DFT results

r2SCAN, harmonic run on La3AgGeS7 in P63, element: Ag finished: RMS displacement of Ag along one axis at 298 K (r2SCAN) = 0.113 Å